DFT results

crystal, symmetry, method, V/N [A^3/atom]
La2Rh3Zn14, No. 166, r2SCAN, 16